## Ti located at the Σ5 (001) twist grain boundary of fcc Cu, substituting for Cu 2.8 Å from the boundary plane, one solute atom per 0.64 nm²
r2SCAN meta-GGA results
remark: this method missed its lab check
segregation energy ΔE_seg from a bulk Cu substitutional site (negative if bound): -0.10 eV